Computed values

When SiHCl2 adsorbed on the Si-terminated (110) face of Mo3Si after preadsorption of 3.0 CO species per nm² (simulation cell of 1.35 nm² in the surface plane) is calculated with rev-vdW-DF2, the shortest bond from adsorbate Si to surface Mo is 2.48 Å, the shortest bond from adsorbate Si to surface Si is 2.73 Å, the shortest bond from adsorbate H to surface Mo is 1.86 Å, the longest Cl-Si bond length within the adsorbate is 2.12 Å and the Si-H bond length within the adsorbate is 1.69 Å.